{"formula": "CaCr2S4", "sg": "P2/m", "case": "120° spin-spiral state", "xc": "DFT-PBEsol", "magnetic moment [μB/atom]": 0.00}
{"formula": "beta-CrPO4", "sg": "Cmcm", "case": "spins ferromagnetic", "xc": "DFT-PBEsol", "magnetic moment [μB/atom]": 0.50}
{"formula": "triiron aluminide", "sg": "Fm-3m", "case": "under uniaxial strain of -3.6% in the [111] direction, other dimensions fixed", "xc": "DFT-r2SCAN", "magnetic moment [μB/atom]": 1.80, "expt.": "unstrained Fe3Al (Fm-3m): saturation moment per atom = 1.3 μB"}
{"formula": "V3S2Se4", "sg": "P3m1", "xc": "LDA (VWN)", "magnetic moment [μB/atom]": 0.20}
{"formula": "TiCo6Pt5", "sg": "Cmmm", "xc": "r²SCAN+rVV10", "remark": "doubtful", "magnetic moment [μB/atom]": 0.96}
{"formula": "matlockite-type gadolinium oxychloride", "case": "under uniaxial strain of +3% in the [001] direction, other dimensions fixed", "xc": "DFT-PBEsol", "magnetic moment [μB/atom]": 2.33}
{"formula": "PbNiC2O6", "sg": "R-3m", "xc": "DFT-PBEsol", "magnetic moment [μB/atom]": 0.20}
{"formula": "CoCuAuAgSn4", "sg": "Cm", "xc": "DFT-HSE06", "magnetic moment [μB/atom]": 0.15}
{"formula": "Co3GeTe4", "sg": "I-42m", "xc": "DFT-PBEsol", "magnetic moment [μB/atom]": 0.07}
{"formula": "Mn2Co3Si", "sg": "P63/mmc", "xc": "optB88-vdW", "magnetic moment [μB/atom]": 1.67}
{"formula": "Mn2Pd4InSn", "sg": "R-3m", "case": "in the ferromagnetic phase", "xc": "DFT (LDA)", "magnetic moment [μB/atom]": 1.01}
{"formula": "Y2TiMoCSi2", "sg": "Cm", "case": "ordering with Cm symmetry, 33% of pairs unlike", "xc": "DFT-PBEsol", "magnetic moment [μB/atom]": 0.09}
{"formula": "TiFe3Tl2", "sg": "P4/mmm", "xc": "PBEsol+SOC", "remark": "doubtful", "magnetic moment [μB/atom]": 0.97}
{"formula": "C12H24MnN6O2S4", "sg": "P21/c", "case": "pressurized to 2 GPa", "xc": "Hartree-Fock", "magnetic moment [μB/atom]": 0.10}
{"formula": "CsTiI3", "sg": "P63/mmc", "xc": "DFT-HSE06", "magnetic moment [μB/atom]": 0.40}
{"formula": "manganese aluminum", "sg": "Pm-3m", "case": "uniaxial strain ε = +0.75% along [111]", "xc": "PBEsol+SOC", "magnetic moment [μB/atom]": 0.93}
{"formula": "UIrSn2", "sg": "Immm", "xc": "MS1", "magnetic moment [μB/atom]": 0.64}
{"formula": "NiVO4", "sg": "Imma", "xc": "DFT-HSE06", "magnetic moment [μB/atom]": 0.17}
{"formula": "CrSiO3", "sg": "Pmma", "xc": "vdW-DF-C09", "remark": "not the ground state", "magnetic moment [μB/atom]": 0.80}
{"formula": "Y2CoWO6", "sg": "R-3", "case": "(0001)-layered antiferromagnetic order", "xc": "DFT-PBEsol", "magnetic moment [μB/atom]": 0.10}
{"formula": "Fe4CoPd2Ni", "sg": "I4/mmm", "case": "(001) in-plane biaxial strain of +2.4%", "xc": "DFT-HSE06", "magnetic moment [μB/atom]": 2.00}
{"formula": "PuB12", "sg": "Fm-3m", "xc": "r²SCAN+SOC", "magnetic moment [μB/atom]": 0.32}
{"formula": "Pr2Fe2O3Se2", "sg": "I4/mmm", "xc": "DFT-HSE06", "magnetic moment [μB/atom]": 1.33}
{"formula": "Sc2FeZn4Ge2", "sg": "I4/mmm", "case": "spins alternating (001) planes", "xc": "DFT-PBEsol", "magnetic moment [μB/atom]": 0.00}